Computed values

Calculations on a 4-atom W cluster on TiN(111), with a full layer of O in the places of the next N, and H on one O in three (lowest-lying isomer found, unreacted with the support) with DFT (PBEsol) (remark: the same calculation in r2SCAN+rVV10 missed its lab check; a much lower form may have been missed; rests on an intact structure that is metastable against reacting with the surface; an idealized termination) yield a binding energy per atom against isolated adatoms (positive if bound) of 1.57 eV, an energy per atom relative to the bulk metal of 3.91 eV, a binding energy per atom against free atoms (positive if bound) of 5.23 eV and an energy to split into adsorbed clusters of 2 and 2 atoms of 5.04 eV.
With DFT (PBEsol), we obtain for Sn2 cluster adsorbed on monolayer MoS2 (lowest-lying isomer found, unreacted with the support) (remark: the same calculation in r2SCAN+rVV10 missed its lab check) a binding energy per atom against isolated adatoms (positive if bound) of 0.93 eV and an energy to detach one atom as an isolated adatom of 1.85 eV.
With DFT (PBEsol), we obtain for a supported Sb_3 cluster on bare m-HfO2(-111) (lowest-lying isomer found, unreacted with the support) (remark: the same calculation in r2SCAN+rVV10 missed its lab check) a binding energy per atom against isolated adatoms (positive if bound) of 1.33 eV, an energy to detach one atom as an isolated adatom of 1.90 eV and a binding energy per atom against free atoms (positive if bound) of 2.60 eV.
With HSE06+D3(BJ)//r2SCAN+rVV10, we obtain for a 2-atom W cluster on monolayer WS2 (lowest form found, unreacted with the surface) (remark: the same calculation in r2SCAN+rVV10 missed its lab check; rests on an intact structure that is metastable against reacting with the surface) a binding energy per atom against isolated adatoms (positive if bound) of 1.37 eV, an energy to detach one atom as an isolated adatom of 2.75 eV and a binding energy per atom against free atoms (positive if bound) of 2.94 eV.
Calculations on supported W_3 cluster on bare β-phase Mo2N(001) (lowest-lying isomer found, unreacted with the support) with r2SCAN+rVV10 (remark: this method missed its lab check; rests on an intact structure that is metastable against reacting with the surface; the slab's magnetism may be an artefact) yield a binding energy per atom against isolated adatoms (positive if bound) of 0.69 eV, an energy to detach one atom as an isolated adatom of 1.39 eV, an energy per atom relative to the bulk metal of 2.34 eV and a binding energy per atom against free atoms (positive if bound) of 6.01 eV.
Calculations on a 6-atom Au cluster on the bare (001) surface of tetragonal, β-Mo2N-type W2N (lowest-lying isomer found, unreacted with the support) with DFT (PBEsol) (remark: the same calculation in r2SCAN+rVV10 missed its lab check; the surface is metastable, as it has a lower form; the flat form isn't level) yield a binding energy per atom against isolated adatoms (positive if bound) of -0.10 eV, an energy to detach one atom as an isolated adatom of -0.52 eV, an energy per atom relative to the bulk metal of -0.37 eV, a binding energy per atom against free atoms (positive if bound) of 4.10 eV, an energy to split into adsorbed clusters of 4 and 2 atoms of 1.14 eV and an energy to split into adsorbed clusters of 3 and 3 atoms of 0.58 eV.
With r2SCAN+rVV10, we obtain for 4-atom ruthenium cluster on the (111) surface of copper (lowest-lying isomer found, unreacted with the support) (remark: this method missed its lab check; its magnetic state differs between methods) a binding energy per atom against isolated adatoms (positive if bound) of 1.32 eV, an energy to detach one atom as an isolated adatom of 2.08 eV, an energy per atom relative to the bulk metal of 1.90 eV, a binding energy per atom against free atoms (positive if bound) of 4.77 eV and an energy to split into adsorbed clusters of 2 and 2 atoms of 2.56 eV.
Calculations on 6-atom indium cluster on the (0001) surface of ruthenium (lowest-lying isomer found, unreacted with the support) with DFT (PBEsol) (remark: the same calculation in r2SCAN+rVV10 missed its lab check; a larger cell may hold a lower, longer shape) yield a binding energy per atom against isolated adatoms (positive if bound) of 0.17 eV, an energy to detach one atom as an isolated adatom of 0.41 eV, a binding energy per atom against free atoms (positive if bound) of 3.69 eV, an energy to split into adsorbed clusters of 4 and 2 atoms of 0.54 eV and an energy to split into adsorbed clusters of 3 and 3 atoms of 0.36 eV.
Calculations on Ag_4 on hydroxylated α-Al2O3(0001) (15.3 bridging OH nm⁻²) (lowest-lying isomer found, unreacted with the support) with rev-vdW-DF2 (remark: the same calculation in r2SCAN+rVV10 missed its lab check) yield a binding energy per atom against isolated adatoms (positive if bound) of 1.04 eV, an energy to detach one atom as an isolated adatom of 1.73 eV, an energy per atom relative to the bulk metal of 1.25 eV, a binding energy per atom against free atoms (positive if bound) of 1.52 eV and an energy to split into adsorbed clusters of 2 and 2 atoms of 0.75 eV.
Calculations on a 3-atom Mo cluster on bare Si0.5Ge0.5(100), with buckled dimers (p(2×2)) (lowest-lying isomer found, unreacted with the support) with r2SCAN+rVV10 (remark: this method missed its lab check; may include a change of the surface itself; an atom lies within the surface; rests on an intact structure that is metastable against reacting with the surface) yield a binding energy per atom against isolated adatoms (positive if bound) of 0.55 eV, an energy to detach one atom as an isolated adatom of 0.69 eV, an energy per atom relative to the bulk metal of 1.59 eV and a binding energy per atom against free atoms (positive if bound) of 4.40 eV.
With RPBE, we obtain for 2-atom aluminum cluster on the (111) surface of platinum (lowest-lying isomer found, unreacted with the support) (remark: the same calculation in r2SCAN+rVV10 missed its lab check) a binding energy per atom against isolated adatoms (positive if bound) of -0.05 eV, an energy to detach one atom as an isolated adatom of -0.10 eV, an energy per atom relative to the bulk metal of -1.21 eV and a binding energy per atom against free atoms (positive if bound) of 4.37 eV.
With HSE06+D3(BJ)//r2SCAN+rVV10, we obtain for a 6-atom Cu cluster on bare MgO(100) (lowest form found, unreacted with the surface) (remark: the same calculation in r2SCAN+rVV10 missed its lab check) a binding energy per atom against isolated adatoms (positive if bound) of 1.19 eV, a binding energy per atom against free atoms (positive if bound) of 2.30 eV and an energy to split into adsorbed clusters of 4 and 2 atoms of 1.96 eV.
Calculations on 3-atom platinum cluster on the (111) surface of iridium (lowest-lying isomer found, unreacted with the support) with RPBE (remark: the same calculation in r2SCAN+rVV10 missed its lab check) yield a binding energy per atom against isolated adatoms (positive if bound) of 0.24 eV, an energy to detach one atom as an isolated adatom of 0.53 eV, an energy per atom relative to the bulk metal of 0.36 eV and a binding energy per atom against free atoms (positive if bound) of 4.47 eV.
Calculations on copper cluster (n = 5) on a bare alpha-phase MoO3(010) substrate (lowest-lying isomer found, unreacted with the support) with DFT (PBEsol) (remark: the same calculation in r2SCAN+rVV10 missed its lab check; an atom lies within the surface) yield a binding energy per atom against isolated adatoms (positive if bound) of 0.01 eV, an energy per atom relative to the bulk metal of 1.06 eV, a binding energy per atom against free atoms (positive if bound) of 3.02 eV and an energy to split into adsorbed clusters of 3 and 2 atoms of -0.07 eV.
Calculations on Ir_3 cluster on the clean AlN(10-10) surface (lowest-lying isomer found, unreacted with the support) with rev-vdW-DF2 (remark: the same calculation in r2SCAN+rVV10 missed its lab check) yield a binding energy per atom against isolated adatoms (positive if bound) of 1.47 eV, an energy to detach one atom as an isolated adatom of 2.31 eV, an energy per atom relative to the bulk metal of 2.19 eV and a binding energy per atom against free atoms (positive if bound) of 5.52 eV.
With r2SCAN+rVV10, we obtain for Ru_3 cluster on the clean TiC(100) surface (lowest-lying isomer found, unreacted with the support) (remark: this method missed its lab check; rests on an intact structure that is metastable against reacting with the surface) a binding energy per atom against isolated adatoms (positive if bound) of 0.47 eV, an energy to detach one atom as an isolated adatom of 0.64 eV, an energy per atom relative to the bulk metal of 1.90 eV and a binding energy per atom against free atoms (positive if bound) of 4.77 eV.